Ni₂Rh₅Re (I4/mmm) (at a pressure of 4 GPa) was studied in DFT-PBEsol, where its magnetization M equals 0.07 Bohr magnetons per atom.